Calculated properties

Within revPBE+D3(BJ), a nanosheet of orthorhombic HgSO4 (Pmn21, #31) (1 layer) is found to have an E_vac − E_CBM of 4.96 eV. Within r²SCAN, a (11-20)-oriented surface of trigonal GaAlNAs (P3m1, #156) (7.2 Å film) is found to have a γ_surf of 0.13 J/m².